pyrite FeS2 [Pa-3], holes; r2SCAN+SOC (remark: The undoped crystal's own electrons and holes change the coefficient by 10 μV/K or more up to 10¹⁸ per cm³ at 600 K and up to 10²⁰ at 900 K, and the second set's often at heavier doping and lower temperature too. Those values, of which some even have their sign reversed, hang on the gap, and on giving electrons and holes the same relaxation time. r2SCAN usually makes a gap too narrow; The holes are so heavy that they may hop rather than move in bands, which the calculation assumes); thermoelectric power (TEP) at 600 K with doping of 1e+18 per cubic centimetre 785 μV/K; thermoelectric power (TEP) at 600 K with doping of 1e+19 per cubic centimetre 749 μV/K; thermoelectric power (TEP) at 600 K with doping of 1e+20 per cubic centimetre 553 μV/K; thermoelectric power (TEP) at 600 K with doping of 1e+21 per cubic centimetre 354 μV/K
tetragonal Na₃PaF₈ [I4/mmm], holes; r2SCAN+SOC; thermoelectric power (TEP) at 600 K with doping of 1e+18 per cubic centimetre 819 μV/K; thermoelectric power (TEP) at 600 K with doping of 1e+19 per cubic centimetre 620 μV/K; thermoelectric power (TEP) at 600 K with doping of 1e+20 per cubic centimetre 423 μV/K; thermoelectric power (TEP) at 600 K with doping of 1e+21 per cubic centimetre 230 μV/K